PBE+D3(BJ) gives AlGaAs2 (space group Cm) (remark: doubtful: it includes the strain energy of another functional's geometry) an enthalpy of formation of -0.36 eV/atom.
r²SCAN gives AuInSb (space group Amm2) an enthalpy of formation of -0.10 eV/atom.
PET-OMat-S (machine-learned potential) predicts that Co4CuAg3 (space group P-6m2) has an enthalpy of formation of 0.39 eV/atom.
PBE predicts that rhombohedral LaGaO3 (space group R-3c) has an enthalpy of formation of -2.65 eV/atom.
PET-OMat-S (machine-learned potential) gives CdPb (space group P-6m2) an enthalpy of formation of 0.06 eV/atom.
LDA gives WSTe (space group R3m) an enthalpy of formation of -0.52 eV/atom.
r2SCAN+D4 gives BiSbTe3 (space group R3m) an enthalpy of formation of -0.20 eV/atom.
PET-OMAD-S (machine-learned potential) predicts that SnSeS (space group Imma) has an enthalpy of formation of -0.39 eV/atom.
LDA predicts that PdPt3Se4S4 (space group P-1) has an enthalpy of formation of -0.26 eV/atom.
PBEsol gives Nb5Se2S2 (space group C2/m) an enthalpy of formation of -0.91 eV/atom.
PBEsol predicts that Ni4HfZrSi4 (space group Cmmm) has an enthalpy of formation of -0.87 eV/atom.
PBE gives K2HfF6 (space group C2/c) (remark: doubtful: it includes the strain energy of another functional's geometry) an enthalpy of formation of -3.43 eV/atom.